Calculated properties

Fe5Al3(110) surface (Im-3m, No. 229) by DFT (r2SCAN) → O adsorption energy (r2SCAN) -1.275 eV
InZr3N2 (P63/mmc), (10-10) surface, slab: large by DFT (r2SCAN) → O adsorption energy (r2SCAN) -2.283 eV